Simulation summary

LAK ΔSCF on r2SCAN geometries run on W(110)/m-HfO₂(010)/W(110) (+5.6 O/nm²), W atom (bonded to 1 H at 1.84 Å and 10 W at 2.65 to 3.18 Å; bonded to the added H; 2.1 Å into the electrode from the electrode's outer plane) at interstitial H (3.3 Å into the electrode from the electrode's outer plane) in a stack (remark: atoms' shifts narrowly missed their lab check; one small model of the interface) finished: W 4f7/2 XPS peak position in binding energy (EF = 0, calibrated to one measured peak) = 31.38 eV, W 4f core-level shift (CLS) referenced to the mean binding energy within the electrode in the absence of the defect = 0.22 eV
PBEsol ΔSCF on r2SCAN+rVV10 geometries run on clean W(110), surface W atom (bonded to 10 W, and to 2 C and Ru of the adsorbate; level with the adsorbate-free surface's top heavy atom; one of 2 alike) beside intact adsorbed (benzene)(1,3-cyclohexadiene)ruthenium, coverage 0.88 per nm² (remark: its lab check passed, but had no case like this; partly dissociated, with a bond stretched by over 18%) finished: BE(W 4f7/2) relative to the Fermi edge with single-line experimental calibration = 31.20 eV, W 4f7/2 binding energy shift relative to the substrate peak = -0.19 eV
PBEsol ΔSCF on r2SCAN+rVV10 geometries run on clean Mo(110), W atom (bonded to O and 4 Cl, and to 4 Mo of the surface) of intact adsorbed WOCl4, coverage 0.89 per nm² (remark: its lab check passed, but had no case like this; partly dissociated, with a bond stretched by over 18%; its calibration, in a metal, may not carry over; at best metastable, as a reacted form is lower; less sure for a transition metal in a compound) finished: BE(W 4f7/2) relative to the Fermi edge with single-line experimental calibration = 31.79 eV
r2SCAN ΔSCF on r2SCAN+rVV10 geometries run on α-cristobalite SiO2(101) with 4.9 single silanols per nm², W atom (in CH3Cl3W; bonded to C and 3 Cl, and to O of the surface) of the adsorbed product of the step O-WCl4* + AlMe3 → O-WMeCl3* + AlMe2Cl (earlier: WCl5 binds at O-H and loses Cl as HCl), coverage 0.61 per nm² (remark: its lab check passed, but had no case like this; its calibration, in a metal, may not carry over; the product may have lower forms; about the mean of a spin-split line; less sure for a transition metal in a compound) finished: W 4f7/2 binding energy (referenced to the vacuum level of the adsorbate-free surface, calibrated to one measured line) = 40.54 eV